Simulation summary

Tc₅Si₃ in I4/mcm, no. 140 by PBEsol with the coupling to phonons => Sommerfeld coefficient 33.95 mJ/(mol K²)
TiMo2C2 in R-3m by PBEsol with the coupling to phonons => Sommerfeld coefficient 11.67 mJ/(mol K²)
Be₃Ti₄N₆ in R3m, no. 160 by PBEsol with the coupling to phonons => Sommerfeld coefficient 10.57 mJ/(mol K²)
Ti4ZnB6 in Cmmm by PBEsol with the coupling to phonons => Sommerfeld coefficient 7.11 mJ/(mol K²)